Task: estimate the r2SCAN result for Ni2FeS4 [Fd-3m].
Answer: reflectance (450 nm) 46 %, reflectance (550 nm) 52 %, reflectance (633 nm) 47 % and reflectance (650 nm) 47 %

Task: estimate the r2SCAN result for FeCo5 [No. 65].
Answer: reflectance (450 nm) 53 %, reflectance (550 nm) 51 %, reflectance (633 nm) 48 % and reflectance (650 nm) 49 %

Q: What does r2SCAN give for V6MoRh [No. 65]?
A: The reflectance (450 nm) is 56 %, the reflectance (550 nm) is 59 %, the reflectance (633 nm) is 62 % and the reflectance (650 nm) is 63 %.

Task: estimate the r2SCAN result for Mg2NiIn [No. 194].
Answer: reflectance (450 nm) 61 %, reflectance (550 nm) 55 %, reflectance (633 nm) 56 % and reflectance (650 nm) 57 %

Q: What does r2SCAN give for ScTi2Rh3 [P4/mmm]?
A: The reflectance (450 nm) is 45 %, the reflectance (550 nm) is 44 %, the reflectance (633 nm) is 50 % and the reflectance (650 nm) is 51 %.

Task: estimate the r2SCAN result for Y2HfPt3Si4 [P-4m2].
Answer: reflectance (450 nm) 46 %, reflectance (550 nm) 52 %, reflectance (633 nm) 49 % and reflectance (650 nm) 49 %

Q: What does r2SCAN give for Au4Sn2GeBi [No. 139]?
A: The reflectance (450 nm) is 84 %, the reflectance (550 nm) is 82 %, the reflectance (633 nm) is 80 % and the reflectance (650 nm) is 80 %.

Task: estimate the r2SCAN result for LaCuZn2 [No. 63].
Answer: reflectance (450 nm) 60 %, reflectance (550 nm) 65 %, reflectance (633 nm) 62 % and reflectance (650 nm) 61 %

Q: What does r2SCAN give for La3MgZn8 [No. 160]?
A: The reflectance (450 nm) is 69 %, the reflectance (550 nm) is 70 %, the reflectance (633 nm) is 71 % and the reflectance (650 nm) is 71 %.

Q: What does r2SCAN give for V5W4Ru [No. 123]?
A: The reflectance (450 nm) is 57 %, the reflectance (550 nm) is 57 %, the reflectance (633 nm) is 59 % and the reflectance (650 nm) is 60 %.

Task: estimate the r2SCAN result for Pd7InSe2 [No. 139].
Answer: reflectance (450 nm) 53 %, reflectance (550 nm) 55 %, reflectance (633 nm) 61 % and reflectance (650 nm) 62 %

Q: What does r²SCAN+U+rVV10 give for Rb2AgCuBr4Cl2 [No. 139]?
A: The reflectance (450 nm) is 6 %, the reflectance (550 nm) is 14 %, the reflectance (633 nm) is 16 % and the reflectance (650 nm) is 20 %.